Computed values

Task: estimate the HSE06 hybrid DFT result for In4NP2As in #156 (remark: doubtful: it includes the strain energy of another functional's geometry).
Answer: formation energy per atom -0.1 eV atom⁻¹

Q: What does BLYP give for NbIr2 in #191?
A: The elastic stiffness constant C13 is 142.2 GPa, the elastic stiffness constant C44 is 35.73 GPa, the Voigt-Reuss-Hill Poisson ratio ν_VRH is 0.413, the isotropic aggregate V_P is 4.478 km s⁻¹, the speed of sound (shear waves, polycrystal) is 1.723 km s⁻¹ and the Debye temperature from elastic constants is 229.2 K.

Task: estimate the r2SCAN+D3(BJ) result for h-GaTe (P = 2 GPa).
Answer: ΔV/V -6.388 %

Task: estimate the PET-OMAD-S+D3(BJ) (machine-learned potential) result for C9H5N in #2 (+1.5% (001) biaxial strain).
Answer: ΔE vs. the undeformed cell 0.163 meV/atom and mean in-plane stress σ_∥ (positive = tensile) 0.165 GPa

Q: What does r2SCAN meta-GGA give for ordered Cd0.8Hg0.2Se0.2Te0.8 in #107 (constrained to the Pb4HgSeTe4 lattice) (remark: doubtful: a control may not isolate what it is meant to, or may not be quite as described)?
A: The density of states within about 0.2 eV of the Fermi energy is 0.542 states/eV per atom.

Task: estimate the EV93 result for K2BaMnV2O8 in #164 (+1% (11-20) biaxial strain).
Answer: maximum local spin moment 4.430 Bohr magnetons

Q: What does DFT (PBEsol) give for HfNb2MoAs4 in #25 (remark: doubtful: the average over energy may be far from the value at the Fermi level itself, and can even change the other way)?
A: The density of states within about 0.2 eV of the Fermi energy is 0.280 states/eV per atom.

Task: estimate the HSEsol+SOC result for Zn2InAs2 in #139.
Answer: density of states within about 0.2 eV of the Fermi energy 0.279 states/eV per atom